{"compound": "indium arsenide InAs", "system": "aluminum interstitial defect (Alᵢ)", "method": "DFT-HSE06", "remark": "this charge state isn't settled", "minimum Al–As interatomic distance in charge state +3 [Å]": 2.53}
{"compound": "zincblende BAs", "system": "aluminum dopant on a boron site (AlB)", "method": "DD-RSH-CAM", "minimum Al–As interatomic distance in charge state 0 [Å]": 2.28, "Al dopant offset from the lattice site at q = 0 [Å]": 0.01}